- Pt₁₄CrTa (P4/mmm): r2SCAN calculated band gap 0.00 eV
- Sc₆Ge₂SbS₃ (C2/m): r2SCAN formation energy -1.53 eV/atom
- B2 AlPd: r2SCAN permittivity at 633 nm (ε1) -7.5, permittivity at 633 nm (ε2) 1.2
- NiCu₂Cs₂F₆ (C2/m): r2SCAN+U magnetic moment 0.00 μB/atom
- RbMn3O8 (C2/m): r2SCAN+U energy above hull 218 meV/atom, density 3.62 g/cm³
- InPd₂Ba (R-3m): r2SCAN quadrupole coupling size (Pd) 142 MHz, highest NQR line (Pd) 42.7 MHz, field gradient Vzz (In) 20.0 ×10²¹ V/m², field gradient's asymmetry (In) 0.00, quadrupole coupling size (In) 372 MHz, highest NQR line (In) 62.1 MHz
- TiPbOF₄ (Pbcm): r2SCAN+rVV10 field gradient Vzz (Pb) -10.8 ×10²¹ V/m², field gradient's asymmetry (Pb) 0.07, field gradient Vzz (Ti) 0.75 ×10²¹ V/m², field gradient's asymmetry (Ti) 0.82, quadrupole coupling size (Ti) 4.48 MHz, highest NQR line (Ti) 0.892 MHz
- Mn2CoGe (Imm2): r2SCAN states at the Fermi level 0.56 per eV per atom